According to r2SCAN meta-GGA, tetragonal Ni2PtGa (space group P4/mmm) has a bulk modulus B of 212 GPa.
At the r²SCAN+rVV10 level, tetragonal ordered Hg0.5Zn0.5PbSb2 (space group I-4) shows a bulk modulus B of 43 GPa.